In0.75Al0.25P/GaAs0.875P0.125 on GaAs(001) by HSE06 + SOC → conduction band lineup (GaAs0.875P0.125 measured from In0.75Al0.25P) -0.136 eV, valence band lineup (In0.75Al0.25P measured from GaAs0.875P0.125) -0.466 eV, theoretical bandgap of In0.75Al0.25P 2.002 eV, theoretical bandgap of GaAs0.875P0.125 1.401 eV
rhombohedral Ni3Se2(10-11) on top of tetragonal MgSiAs2(001) by r2SCAN+rVV10 → shortest interatomic distance across the interface 2.25 Å, interface dipole barrier -0.69 eV